First-principles data

cubic perovskite cesium lead fluoride, +0.5% axial strain in the [001] direction / DFT (PBEsol) / strain energy: 0.012 meV per atom / σ (uniaxial, tension positive): 0.421 GPa
t-hafnia, +1.6% (001) biaxial strain / SevenNet-l3i5 (machine-learned potential) / strain energy: 10.03 meV per atom / direction-averaged in-plane stress σ_ip (positive for tension): 8.787 GPa
CdMg2O4Zn (Pm), biaxially strained by +1.6% in the (001) plane, cell otherwise fixed / MACE-MPA-0 (machine-learned potential) / strain energy: 4.523 meV per atom / direction-averaged in-plane stress σ_ip (positive for tension): 3.285 GPa
InN4ScY2 (C2/m), -1.2% axial strain in the [001] direction / DFT (PBEsol) / strain energy: 1.593 meV per atom / σ (uniaxial, tension positive): -3.283 GPa
Ba2Ge (Pnma), +1% axial strain in the [100] direction / DFT (PBE) / strain energy: 0.277 meV per atom / σ (uniaxial, tension positive): 0.235 GPa
ordered Al0.75Ga0.25Bi (P-43m), biaxially strained by +1% in the (001) plane, cell otherwise fixed / DFT (PBEsol) / strain energy: 1.649 meV per atom / direction-averaged in-plane stress σ_ip (positive for tension): 0.916 GPa
CuOSY (Pmm2), +0.8% (001) biaxial strain / MACE-MPA-0 (machine-learned potential) / strain energy: 1.242 meV per atom / direction-averaged in-plane stress σ_ip (positive for tension): 1.443 GPa
NbO8TiV2 (Pm), [010], [100] shear strain component = +2.25% / PET-OMat-S (machine-learned potential) (remark: doubtful) / strain energy: 0.612 meV per atom / shearing stress (τ): 0.479 GPa
CrMo2N4W (P3m1), -3% axial strain in the [0001] direction / PET-OMat-S (machine-learned potential) / strain energy: 17.04 meV per atom / σ (uniaxial, tension positive): -19.39 GPa
Hf3ZrO8 (P-42m), -2.4% biaxial strain in the (001) plane / DFT (PBEsol) / strain energy: 25.37 meV per atom / direction-averaged in-plane stress σ_ip (positive for tension): -15.65 GPa
C8MoSi7 (R3m), +1% [0001] uniaxial strain, lateral dimensions fixed / MACE-MPA-0 (machine-learned potential) / strain energy: 1.511 meV per atom / σ (uniaxial, tension positive): 4.455 GPa
mu-Co7Mo6, +0.8% (0001) biaxial strain / EAM (force field) / strain energy: 1.994 meV per atom / direction-averaged in-plane stress σ_ip (positive for tension): 2.890 GPa
α-hafnium, +2% [11-20] uniaxial strain, lateral dimensions fixed / PET-OMAD-S (machine-learned potential) / strain energy: 4.013 meV per atom / σ (uniaxial, tension positive): 2.787 GPa
Cd2CsKN4Y2 (I-42m), biaxially strained by +1.6% in the (001) plane, cell otherwise fixed / PET-MAD-S 1.6 (machine-learned potential) / strain energy: 5.294 meV per atom / direction-averaged in-plane stress σ_ip (positive for tension): 2.154 GPa
ordered Hf0.5Ti0.5O2 (Pmn21), -3.6% (010) biaxial strain / DFT (PBEsol) (remark: doubtful) / strain energy: 23.25 meV per atom
CdMgO4Zn2 (Amm2), +2% [100] uniaxial strain, lateral dimensions fixed / DFT (PBE) / strain energy: 2.830 meV per atom / σ (uniaxial, tension positive): 3.438 GPa
AlB5N6 (P3m1), -1% uniaxial strain along [1-100] / PET-OMat-S+D3(BJ) (machine-learned potential) / strain energy: 1.462 meV per atom / σ (uniaxial, tension positive): -7.129 GPa
rutile TiO2 (P42/mnm), -0.75% uniaxial strain along [001] / DFT (PBEsol) / strain energy: 0.715 meV per atom / σ (uniaxial, tension positive): -2.989 GPa
BiPZn3 (Pmm2), +1.6% (001) biaxial strain / MACE-MPA-0 (machine-learned potential) / strain energy: 1.353 meV per atom / direction-averaged in-plane stress σ_ip (positive for tension): 0.576 GPa
TbNi4Si (Cmmm), +1% biaxial strain in the (001) plane, other dimensions held / PET-OMat-S (machine-learned potential) / strain energy: 2.792 meV per atom / direction-averaged in-plane stress σ_ip (positive for tension): 3.181 GPa
CdNi3O4 (Pm-3m), +0.5% uniaxial strain along [111] / CHGNet 0.3.0 (machine-learned potential) / strain energy: 0.099 meV per atom / σ (uniaxial, tension positive): 0.618 GPa
Ag2GaInSe4 (I-4), +1.2% (110) biaxial strain / DFT (PBEsol) / strain energy: 1.794 meV per atom / direction-averaged in-plane stress σ_ip (positive for tension): 0.999 GPa
Fe2MnNi2 (P4/mmm), -2.25% [001] uniaxial strain, lateral dimensions fixed / MEAM (force field) / strain energy: 4.894 meV per atom / σ (uniaxial, tension positive): -6.076 GPa
C40 tantalum digermanide, +3% [0001] uniaxial strain, lateral dimensions fixed / DFT (PBEsol) (remark: doubtful) / strain energy: 17.49 meV per atom
BrCl2Rb3 (P-6m2), -2.4% axial strain in the [0001] direction / MACE-MPA-0 (machine-learned potential) / strain energy: 2.040 meV per atom / σ (uniaxial, tension positive): -0.703 GPa
Cd2MgO4Zn (Pm), [100], [010] shear strain component = +5.4% / MACE-MPA-0 (machine-learned potential) / strain energy: 3.385 meV per atom / shearing stress (τ): 1.392 GPa
Al2GaN3 (P3m1), -2% (0001) biaxial strain / PET-MAD-S 1.6+D3(BJ) (machine-learned potential) / strain energy: 12.42 meV per atom / direction-averaged in-plane stress σ_ip (positive for tension): -9.701 GPa
zinc-blende GaN (F-43m), -1.2% biaxial strain in the (110) plane / PW91 / strain energy: 4.357 meV per atom / direction-averaged in-plane stress σ_ip (positive for tension): -4.734 GPa
ordered Zn0.5Cd0.5Te (P3m1), -2.25% [11-20] uniaxial strain, lateral dimensions fixed / bond-order (force field) / strain energy: 2.037 meV per atom / σ (uniaxial, tension positive): -1.203 GPa
GeO8Ti2Zr (Cm), [100], [010] shear strain component = +4.5% / PET-OMat-S (machine-learned potential) / strain energy: 2.459 meV per atom / shearing stress (τ): 1.514 GPa
diamond (carbon), -1% axial strain in the [110] direction / r2SCAN+D3(BJ) / strain energy: 2.152 meV per atom / σ (uniaxial, tension positive): -12.42 GPa
LaYLu2O6 (Pm), +2% uniaxial strain along [100], other dimensions held / PET-OMAD-S (machine-learned potential) / strain energy: 3.304 meV per atom / σ (uniaxial, tension positive): 3.830 GPa